DFT results

Q: What does PET-OMat-S (machine-learned potential) give for Hg2Zn3S2Te3 in R3m, #160?
A: The mean atomic volume is 28.5 Å3/atom.